{"compound": "TaMo3CN3", "space_group": "P3m1", "system": "neutral N vacancy (site 1 of 3), 32-atom cell", "method": "DFT (r2SCAN)", "mean outward relaxation of the nearest neighbours around the defect [Å]": -0.027, "maximum host-atom displacement Δr_max [Å]": 0.070}